Computed values

1. FeAg₈Sb₇S₈ (Cm): r2SCAN+rVV10 ΔEf -0.04 eV per atom
2. Ga₅Pd (I4/mcm): r2SCAN average vacancy-set energy 0.45 eV
3. BiSbS₃ (Pnma): the study of doping limits (r2SCAN+rVV10, against HSE06's band edges) p-type doping limit relative to the valence band maximum 0.30 eV, E_CBM − E_pin for n-type doping 0.35 eV
4. anti-B-sesquioxide-type Mg₃N₂ (C2/m): r2SCAN compression modulus 121 GPa
5. SnBeAg₂Se₄ (I-42m): r2SCAN+rVV10 area fraction of {001} facets in the Wulff shape 6.5 %
6. Zn₁₆Si₆BPO₄₀ (Cm), ISPIN = 1: r2SCAN ΔEf -1.81 eV per atom
7. thorite (ThSiO₄): HSE06 theoretical energy band gap 6.99 eV
8. Zr₅C₃N₂ (R-3m): HSE06 theoretical energy band gap 0.00 eV
9. CsSiTe₃ (Cc): HSE06 theoretical energy band gap 1.94 eV
10. HgRbSbSe₃ (P2₁/c), (10-1) face: r2SCAN+rVV10 specific surface energy 0.36 J/m^2
11. In₃Ni₂Sc₃ (P-62m), (21-31) face, ISPIN = 1: r2SCAN specific surface energy 1.36 J/m^2
12. GaMgAgTe₃ (Cc): DD-RSH-CAM with spin-orbit coupling theoretical energy band gap 1.86 eV
13. Zn₂CdSe₃ (Imm2): r2SCAN+rVV10 average volume per atom 24.2 A^3/atom
14. SrAs2O6 (P-31m): r2SCAN density 4.93 g/cm³, formation energy ΔEcp relative to the most competing phases -93 meV/atom, cohesion energy 4.66 eV per atom
15. Ga₂Pt₃La (P6/mmm): r2SCAN net magnetization 0.00 μB per atom
16. La4Zn3Bi8 (I-42m), (102) surface: r2SCAN+rVV10 workfunction 4.02 eV
17. Bi₂Sr₂Se₅ (P-3m1): r2SCAN+rVV10 theoretical direct gap Eg^dir 0.96 eV
18. CaZrGeO5 (P-1), (110) surface: HSE06, as a correction to r2SCAN+rVV10 ionisation energy calculated with HSE06 8.15 eV, EA (HSE06, most stable surface) 2.45 eV
19. ZrSc₃ (Pm-3m): r2SCAN ΔEf 0.08 eV per atom
20. Hf₁₅NiO₃₂ (P1): HSE06 theoretical energy band gap 2.64 eV
21. Al₂GaInO₆ (Pna2₁): r2SCAN density 5.38 g/cm³, formation energy ΔEcp relative to the most competing phases 43 meV/atom, cohesion energy 5.54 eV per atom
22. Nb2Mn (I4/mmm): r2SCAN average vacancy-set energy 1.92 eV
23. SnHgCu₂S₄ (I-42m): r2SCAN+rVV10 compression modulus 75 GPa
24. Sr16Ge15TaO48 (Fm-3m), (110) surface: r2SCAN specific surface energy 1.43 J/m^2